Task: estimate the r2SCAN result for intermetallic Ti4WIr3 in No. 139.
Answer: critical temperature T_c (Coulomb pseudopotential μ* = 0.10) 1.2 K and critical temperature T_c (Coulomb pseudopotential μ* = 0.16) 0.27 K

Task: estimate the r2SCAN result for titanium germanide (Ti2Ge) in No. 189.
Answer: critical temperature T_c (Coulomb pseudopotential μ* = 0.10) 0.00 K and critical temperature T_c (Coulomb pseudopotential μ* = 0.16) 0.00 K

Q: What does r2SCAN give for low-temperature covellite (copper(II) sulphide)?
A: The critical temperature T_c (Coulomb pseudopotential μ* = 0.10) is 0.13 K and the critical temperature T_c (Coulomb pseudopotential μ* = 0.16) is 0.00 K.

Task: estimate the r2SCAN result for intermetallic Sr3In11 in No. 71.
Answer: critical temperature T_c (Coulomb pseudopotential μ* = 0.10) 1.5 K and critical temperature T_c (Coulomb pseudopotential μ* = 0.16) 0.60 K

Task: estimate the r2SCAN result for Ti5CN4 in No. 71.
Answer: critical temperature T_c (Coulomb pseudopotential μ* = 0.10) 11 K and critical temperature T_c (Coulomb pseudopotential μ* = 0.16) 5.2 K

Q: What does r2SCAN give for calcium platinum silicide (CaPtSi) in No. 198?
A: The critical temperature T_c (Coulomb pseudopotential μ* = 0.10) is 0.00 K and the critical temperature T_c (Coulomb pseudopotential μ* = 0.16) is 0.00 K.

Q: What does r2SCAN give for Ba3Mg3In8 in Immm?
A: The critical temperature T_c (Coulomb pseudopotential μ* = 0.10) is 0.10 K and the critical temperature T_c (Coulomb pseudopotential μ* = 0.16) is 0.00 K.

Task: estimate the r2SCAN result for Sc4As3Se in Cmmm.
Answer: critical temperature T_c (Coulomb pseudopotential μ* = 0.10) 0.00 K and critical temperature T_c (Coulomb pseudopotential μ* = 0.16) 0.00 K

Task: estimate the r2SCAN result for scandium nickel arsenide (ScNi4As2) in No. 136.
Answer: critical temperature T_c (Coulomb pseudopotential μ* = 0.10) 0.00 K and critical temperature T_c (Coulomb pseudopotential μ* = 0.16) 0.00 K

Task: estimate the PBEsol + SOC result for Zr2CSb in No. 194.
Answer: critical temperature T_c (Coulomb pseudopotential μ* = 0.10) 2.1 K and critical temperature T_c (Coulomb pseudopotential μ* = 0.16) 0.64 K

Q: What does r2SCAN give for scandium zirconium nitride (Sc4ZrN5) in No. 71?
A: The critical temperature T_c (Coulomb pseudopotential μ* = 0.10) is 0.14 K and the critical temperature T_c (Coulomb pseudopotential μ* = 0.16) is 0.00 K.

Task: estimate the r2SCAN result for intermetallic Zr2Zn3Ga3 in No. 47.
Answer: critical temperature T_c (Coulomb pseudopotential μ* = 0.10) 0.00 K and critical temperature T_c (Coulomb pseudopotential μ* = 0.16) 0.00 K

Task: estimate the PBEsol + SOC result for intermetallic Ir2ZnAl in No. 123.
Answer: critical temperature T_c (Coulomb pseudopotential μ* = 0.10) 0.00 K and critical temperature T_c (Coulomb pseudopotential μ* = 0.16) 0.00 K

Task: estimate the PBEsol + SOC result for lanthanum iridium boride (LaIr3B2) in No. 191.
Answer: critical temperature T_c (Coulomb pseudopotential μ* = 0.10) 3.8 K and critical temperature T_c (Coulomb pseudopotential μ* = 0.16) 2.0 K

Task: estimate the r2SCAN result for HfAuGa in P-6m2.
Answer: critical temperature T_c (Coulomb pseudopotential μ* = 0.10) 0.12 K and critical temperature T_c (Coulomb pseudopotential μ* = 0.16) 0.00 K

Task: estimate the PBEsol + SOC result for intermetallic TaW3 in No. 10.
Answer: critical temperature T_c (Coulomb pseudopotential μ* = 0.10) 0.00 K and critical temperature T_c (Coulomb pseudopotential μ* = 0.16) 0.00 K